tetragonal K₂MgSnS₄ (space group I4̄2m) / PBEsol / θD from the mean sound velocity: 260.2 K
monoclinic ordered GaP₀.₈Sb₀.₂ (space group Cm), V_P× (site 3 of 4), 30-atom supercell, referenced to the pure elements / LDA (remark: doubtful: it includes the strain energy of another functional's geometry) / energy of formation: 3.4 eV
monoclinic Cd₂Zn₂Hg₂S₃Se₃ (space group Cm) / LDA (remark: doubtful: the gap is so narrow that the bands may be inverted) / electron effective mass m*: 0.03 m0
orthorhombic Ni₂Co₅Ru₃ (space group Amm2) / r2SCAN / electronic density of states near the Fermi level (within about 0.4 eV): 1.073 states/eV per atom / spin polarisation of the electronic states near the Fermi level: -28.05 % / maximum spin magnetic moment on a single atom: 1.936 μB
HfTi3C2N2 (space group R-3m), neutral Ti vacancy (next to 3 C and 3 N), 32-atom cell / PBEsol / electronic density of states near the Fermi level (within about 0.4 eV): 0.283 states/eV per atom
tetragonal Co₄Pt₅Ni₄ (space group I4/m) / EAM (force field) (remark: without LO-TO splitting) / highest-frequency Γ mode without LO–TO splitting: 258 cm-1
orthorhombic CdVO₃ (space group Pnma), (100)-oriented surface, 7.1 Å slab / HSE06 / E_vac − E_VBM: 5.0 eV
monoclinic La₂Au₇Al₃ (space group P2/m), Pb_Al (next to 2 Al and 6 Au), 1 in every 6 substituted / r2SCAN / lattice parameter a: 5.824 Å / lattice constant b: 4.548 Å / lattice constant c: 9.426 Å / mean dopant–neighbour distance over the 8 closest atoms: 3.001 Å / relative change in mean atomic volume: 3.009 %
tetragonal Nb₇Mo (space group P4/mmm), Mo_Nb× (site 1 of 4), 32-atom supercell, Mo-rich conditions / HSE06 (remark: doubtful: it includes the strain energy of another functional's geometry) / energy of formation: -0.2 eV
Y2Pd4GaSn3 (space group C222), Pt substituting for Pd (site 2 of 3), 1 in 12 / HSE06 / electronic density of states near the Fermi level (within about 0.4 eV): 0.407 states/eV per atom
beta-W, (311)-oriented surface, 3.6 Å slab / r2SCAN+SOC / E_vac − EF: 4.7 eV; vs experiment: W (bcc, Im-3m): work function = 4.5 eV (single crystal, (311) face, probe-hole field emission microscopy)
monoclinic ordered MoS₁.₂Se₀.₈ (space group Cm), nanosheet, 1-layer slab / r2SCAN+D3(BJ)-ATM / calculated lowest direct band-gap energy E_dir: 1.694 eV
tetragonal TiNb₄Mo₅ (space group P4/mmm), (101)-oriented surface, 12.5 Å slab / HSE06 / calculated electronic band gap: 0.0 eV
Ti2NiAs (space group P21/m), (100) surface, 9.3 Å film / HSE06 / E_vac − EF: 4.1 eV
BaS3 (space group Aea2), Bi substituting for S (5-fold site), 1 in 24 / PBEsol / total spin magnetic moment of the cell: 0.928 μB / maximum spin magnetic moment on a single atom: 0.170 μB
Sc5Ir6Sn (space group C2/m), Ti substituting for Sc (site 2 of 3), 1 in 10 / PBEsol / electronic density of states near the Fermi level (within about 0.4 eV): 0.322 states/eV per atom